* Ti3Nb2Ru5 (P2/m), (110) surface, 11.2 Å film: r²SCAN surface formation energy 2.72 J/m2